Calculated properties

With r2SCAN, we obtain for HgCdSiTe4 in I-4, tetragonal a density of 6.10 g/cm³, an energy above competing phases of 4 meV/atom and a cohesive energy of 2.45 eV/atom. Calculations on Li3Zn2Sn4 in P6_3/mmc, hexagonal with PBE yield a density of 5.18 g/cm³, an energy above competing phases of -30 meV/atom, a cohesive energy of 2.45 eV/atom and a states at Fermi level of 0.22 per eV per atom. With PBE, we obtain for Ti2CSe in P6_3/mmc, hexagonal a density of 5.75 g/cm³, an energy above competing phases of -82 meV/atom, a cohesive energy of 6.34 eV/atom and a states at Fermi level of 0.28 per eV per atom. Calculations on EuBiThO5 in P4/nmm, tetragonal with r2SCAN+rVV10 yield a density of 9.06 g/cm³, a cohesive energy of 6.20 eV/atom and a states at Fermi level of 0.07 per eV per atom. With r2SCAN+rVV10, we obtain for CrVO(PO4) in C2/c a density of 4.10 g/cm³, an energy above competing phases of 19 meV/atom and a cohesive energy of 5.80 eV/atom. In the lab, VB2 (P6/mmm) shows a density of 5.1 g/cm³ (AlB2 type, X-ray density) and a cohesive energy of 6.43 eV per atom (hexagonal, atomization energy from thermochemical data at 298 K). With PBE, we obtain for AlB2-type VB2 in P6/mmm, hexagonal a density of 5.12 g/cm³, an energy above competing phases of -73 meV/atom, a cohesive energy of 6.71 eV/atom and a states at Fermi level of 0.42 per eV per atom. Experiment gives Ca3N2 (Ia-3) a density of 2.6 g/cm³ (298 K). Calculations on cubic Ca3N2 with r2SCAN+rVV10 yield a density of 2.68 g/cm³, an energy above competing phases of -67 meV/atom and a cohesive energy of 4.25 eV/atom. With r2SCAN+D4, we obtain for (C4H8O2)(Br2)2 in C2/m a density of 2.08 g/cm³ and an energy above competing phases of 273 meV/atom. With r2SCAN+U, we obtain for NiMnF4 in P2_12_12, orthorhombic a density of 4.40 g/cm³ and an energy above competing phases of 13 meV/atom. Calculations on CsCd4As3 in P4/mmm, tetragonal with r2SCAN+rVV10 yield a density of 6.14 g/cm³, an energy above competing phases of -12 meV/atom and a cohesive energy of 2.27 eV/atom. With r2SCAN+U, we obtain for Ba2MnSi2O7 in P-421m a density of 4.40 g/cm³ and an energy above competing phases of -28 meV/atom. With r2SCAN, we obtain for Sc2NiAl3 in P6_3/mmc, hexagonal a density of 3.82 g/cm³, an energy above competing phases of 11 meV/atom, a cohesive energy of 4.52 eV/atom and a states at Fermi level of 0.67 per eV per atom.